DFT results

Formula; Symmetry; Theory; Remark; Result
anticotunnite Li₂O; -; GW (G0W0 from r2SCAN); -; "calculated least direct gap 9.06 eV; quasiparticle weight at valence top 0.80; quasiparticle weight at conduction bottom 0.85"
orthorhombic K₂CaCuBr₅; Cmc2₁; HSE06 hybrid DFT; -; "calculated least direct gap 3.83 eV; calculated band gap with spin-orbit coupling 3.80 eV"
triclinic CaLa₂FeO₆; P-1; HSE06 hybrid DFT; -; calculated least direct gap 3.25 eV
C4H8ClN; P21/c; HSE06 hybrid DFT; -; "calculated least direct gap 6.86 eV; calculated band gap with spin-orbit coupling 6.81 eV"
rhombohedral CsCuH₂; R-3m; HSE06 hybrid DFT; -; "calculated least direct gap 1.55 eV; calculated band gap with spin-orbit coupling 1.25 eV"
Na2TlPuCl6; R3; HSE06 hybrid DFT; -; calculated least direct gap 3.68 eV
Rb2Ba2US6; C2/m; HSE06 hybrid DFT; -; "calculated least direct gap 2.40 eV; calculated band gap with spin-orbit coupling 2.17 eV; calculated least direct gap with spin-orbit coupling 2.19 eV"
RbBa2Mg2F9; R3m; HSE06 hybrid DFT; -; "calculated least direct gap 9.47 eV; calculated band gap with spin-orbit coupling 9.43 eV"
trigonal RbPbPmCl₆; P-31c; HSE06 hybrid DFT; 4f levels left out; calculated least direct gap 5.70 eV
monoclinic CaPuBr₄; C2/m; HSE06 hybrid DFT; -; calculated least direct gap 1.11 eV
RbInHfF6; P-31c; r2SCAN meta-GGA; -; "calculated least direct gap 2.63 eV; calculated band gap with spin-orbit coupling 2.62 eV"
tetragonal Rb₂Cu₂CrS₄; P4₂/mcm; HSE06 hybrid DFT; -; calculated least direct gap 1.55 eV
tetragonal FrLiMgS₂; I-4m2; HSE06 hybrid DFT; -; "calculated least direct gap 4.27 eV; calculated band gap with spin-orbit coupling 4.17 eV; calculated least direct gap with spin-orbit coupling 4.17 eV"
cubic Cs₂SrHgF₆; Fm-3m; r2SCAN meta-GGA; -; "calculated least direct gap 4.40 eV; calculated band gap with spin-orbit coupling 3.87 eV"
monoclinic UCl₃·6H₂O; P2/c; HSE06 hybrid DFT; -; calculated least direct gap 2.81 eV
triclinic Ag₆SeSCl₂; P1; HSE06 hybrid DFT; -; "calculated least direct gap 2.12 eV; calculated band gap with spin-orbit coupling 1.55 eV"